Calculated properties

formula	system	theory	remark	stable charge state at the a-HfO$_2$ VBM [e]	equilibrium charge state at E$_F$ = E$_C$ in a-HfO$_2$ [e]
V_O–H complex near the a-HfO$_2$/a-Al$_2$O$_3$ interface	in the amorphous HfO$_2$, 0.9 Å away from interface 1	TASK	one site in one model; shallow levels aren't counted; the passivant doesn't stay bonded at the defect; includes a wider rearrangement of the stack; its depth differs with its charge	3	-1